Computed values

r²SCAN run on monoclinic titanium tantalum molybdenum germanide Ti₆TaMoGe₄ (C2/m, monoclinic) finished: average distance from Mo to its 12 nearest neighbors = 2.818 Å, average distance from Ta to its 12 nearest neighbors = 2.821 Å